| crystal | symmetry | theory | result |
|---|---|---|---|
| rhombohedral arsenic triselenide | #166 | G0W0 from HSE06 with spin-orbit coupling | E_inv (G0W0, negative for inverted bands) 0.78 eV; energy margin of the class assignment at the G0W0 level 0.78 eV |
| orthorhombic MgAl2Se4 | #62 | r2SCAN+rVV10 | G 31 GPa; Young's modulus (Y) 79 GPa |
| monoclinic Ni3ZrO5 | #14 | r2SCAN+U | magnetic moment per atom 0.0 μB/atom |
| Ti3C | P3m1 | r2SCAN | volumetric mass density 4.50 g/cm3; energy relative to competing phases 23 meV atom⁻¹; cohesive energy (E_coh) 5.96 eV/atom; total density of states (TDOS) at E_F 0.52 per eV per atom |